MnGaTe2I [#10] by PET-OMat-S (machine-learned potential) → maximum phonon frequency at Γ (simulation cell) 187.8 cm⁻¹
ordered ScIn0.5Ga0.5O3 [#1], ordered P1 structure with 57% unlike-atom pairs by DFT (PBE) → maximum phonon frequency at Γ (simulation cell) 663.2 cm⁻¹, hole eff. mass (directional harmonic avg.) 2.620 m₀
Mg2RuO4 [#64] by SevenNet-0 (machine-learned potential) → maximum phonon frequency at Γ (simulation cell) 635.4 cm⁻¹
NiS [F-43m] by PET-OMat-S (machine-learned potential) → maximum phonon frequency at Γ (simulation cell) 334.1 cm⁻¹
Sr2HfSnO6 [#124] by MACE-MPA-0 (machine-learned potential) → maximum phonon frequency at Γ (simulation cell) 765.5 cm⁻¹, total energy with respect to the I4/m-ordered phase 13.92 meV per atom
tin monosulfide (SnS) [#44], under biaxial strain of +2.4% in the (010) plane by rev-vdW-DF2 (remark: doubtful) → maximum phonon frequency at Γ (simulation cell) 174.3 cm⁻¹, E_strain 7.740 meV per atom
strontium magnesium tungstate (Sr2MgWO6) [#127] by PET-MAD-S 1.6+D3(BJ) (machine-learned potential) → maximum phonon frequency at Γ (simulation cell) 865.1 cm⁻¹, total energy with respect to the I4/m-ordered phase 205.7 meV per atom
CdCl2 [R-3m] by DFT (LDA) → maximum phonon frequency at Γ (simulation cell) 242.7 cm⁻¹
MgMnOSe [#6] by MACE-MPA-0 (machine-learned potential) → maximum phonon frequency at Γ (simulation cell) 295.9 cm⁻¹
silver gallium sulfide (AgGaS2) [#38] by PET-MAD-S 1.6 (machine-learned potential) → maximum phonon frequency at Γ (simulation cell) 281.6 cm⁻¹
Zn2VAsO7 [#12], ordered C2/m structure with 100% unlike-atom pairs by DFT (PBEsol) → maximum phonon frequency at Γ (simulation cell) 909.8 cm⁻¹, total energy with respect to the Cm-ordered phase -3.462 meV per atom
ordered W0.5Mo0.5O3 [#63], ordered Cmcm structure with 100% unlike-atom pairs by PET-OMAD-S (machine-learned potential) → maximum phonon frequency at Γ (simulation cell) 1026 cm⁻¹, total energy with respect to the Pmm2-ordered phase 2.062 meV per atom
MoFeCu2 [#47] by EAM (force field) (remark: doubtful: it relaxed to a cell whose proportions differ from the given one's by over 8%) → maximum phonon frequency at Γ (simulation cell) 232.4 cm⁻¹
titanium orthosilicate (TiSiO4) [#160] by rigid-ion Morse (force field) → maximum phonon frequency at Γ (simulation cell) 1059 cm⁻¹, total energy with respect to the F-43m-ordered phase 9.868 meV per atom
CsGeI2Br [#5] by PET-OMat-S (machine-learned potential) → maximum phonon frequency at Γ (simulation cell) 134.7 cm⁻¹, total energy with respect to the Pmmm-ordered phase 7.007 meV per atom
simple cubic germanium by PET-OMAD-S (machine-learned potential) → maximum phonon frequency at Γ (simulation cell) 147.9 cm⁻¹
LiPbTiH6 [P42/mmc] by PET-OMat-S (machine-learned potential) → maximum phonon frequency at Γ (simulation cell) 1886 cm⁻¹, total energy with respect to the F-43m-ordered phase 39.93 meV per atom
NaCuO [P4/mmm] by PBE+D3 → maximum phonon frequency at Γ (simulation cell) 752.3 cm⁻¹
CaMgSnO4 [#107] by SevenNet-0 (machine-learned potential) → maximum phonon frequency at Γ (simulation cell) 817.3 cm⁻¹
AuFeOTe [Cmme] by SevenNet-0 (machine-learned potential) → maximum phonon frequency at Γ (simulation cell) 397.6 cm⁻¹
CoZnTe2 [P-4m2], -1.5% biaxial strain in the (001) plane by CHGNet 0.3.0+D3(BJ) (machine-learned potential) → maximum phonon frequency at Γ (simulation cell) 227.7 cm⁻¹, E_strain 0.952 meV per atom, mean in-plane normal stress in the tension-positive convention -0.463 GPa
indium (In) [#166] by DFT (LDA) → maximum phonon frequency at Γ (simulation cell) 153.3 cm⁻¹
MgO [Fm-3m] by PBE+U → maximum phonon frequency at Γ (simulation cell) 541.5 cm⁻¹
CaLiO2 [#123] by SevenNet-0 (machine-learned potential) → maximum phonon frequency at Γ (simulation cell) 617.1 cm⁻¹
Cs2AgInBr3Cl3 [#63] by DFT (PBEsol) → maximum phonon frequency at Γ (simulation cell) 250.9 cm⁻¹, total energy with respect to the Fmm2-ordered phase 15.76 meV per atom
Fe [I4/mmm], +1.6% biaxial strain in the (001) plane by EAM (force field) (remark: doubtful: it relaxed to a cell whose proportions differ from the given one's by over 8%) → maximum phonon frequency at Γ (simulation cell) 318.2 cm⁻¹, E_strain -1.842 meV per atom, mean in-plane normal stress in the tension-positive convention -6.792 GPa
LaBiAl2O6 [#132] by SevenNet-l3i5 (machine-learned potential) → maximum phonon frequency at Γ (simulation cell) 727.0 cm⁻¹, total energy with respect to the I-42m-ordered phase 3.102 meV per atom
ZrTaGe2 [#71] by PET-MAD-S 1.6 (machine-learned potential) → maximum phonon frequency at Γ (simulation cell) 263.2 cm⁻¹
cubic barium titanate [#221] by DFT (PBE) → maximum phonon frequency at Γ (simulation cell) 706.5 cm⁻¹
SrAl3Ga [#67] by PET-OMat-S (machine-learned potential) → maximum phonon frequency at Γ (simulation cell) 354.2 cm⁻¹, total energy with respect to the I-4m2-ordered phase -3.201 meV per atom
A7 antimony by DFT (PBEsol) → maximum phonon frequency at Γ (simulation cell) 140.8 cm⁻¹
Sr2NiTeO6 [#127] by SevenNet-0 (machine-learned potential) → maximum phonon frequency at Γ (simulation cell) 652.2 cm⁻¹, total energy with respect to the I4/m-ordered phase 139.6 meV per atom